DFT results

crystal, symmetry, method, result
ZnCo₃Fe₈O₁₆, No. 115, r2SCAN+U, G 72.6 GPa; Young modulus 192 GPa; Poisson's ratio ν 0.33; crystal density 5.20 g/cm³; bulk modulus −V(∂P/∂V) 184 GPa; elastic anisotropy (universal index) 0.52
La₃BiAsO, No. 11, r2SCAN+rVV10, second-order elastic constant C46 1.0 GPa
CoRhZnSn, F-43m, r2SCAN meta-GGA, interband ε_2 at 3 eV 7.1; interband ε_2 at 5 eV 9.6
Ta₃C₂P, No. 194, r2SCAN meta-GGA, Fermi-level DOS including spin-orbit effects 0.34 per eV per atom; E_coh (SOC) 7.60 eV/atom